Computed values

We ran TASK on r2SCAN geometries on GaAs (F-43m) with Hf on 6.25% of the Ga sites (1.4×10²¹ cm⁻³) (periodic array of neutral dopants, at the undoped r2SCAN lattice, no spin-orbit coupling) (remark: not checked against measurements) and found that its mean position of the second-lowest minority-spin-channel Hf-d state in the conduction band with respect to the valence-band top is 4.90 eV, its bottom of the second-lowest minority-channel Hf d state in the conduction band, referenced to the valence band top is 4.18 eV, its E_max of the second-lowest minority-spin Hf d level in the CB, referenced to the valence band maximum is 5.29 eV, its occupancy of the second-lowest spin-minority Hf d band inside the conduction band is 0.0 % and its Hf weight of the second-lowest minority-spin Hf d state in the conduction band is 34 %.